Computed values

Hf6MoPd (I4/mmm) by DFT (r2SCAN) => Pd quadrupolar coupling magnitude 67.2 MHz, position of the highest-frequency peak in the palladium NQR spectrum 20.2 MHz